First-principles data

At the r2SCAN level, AlVO4 (P2/c) shows an εs of 31.7.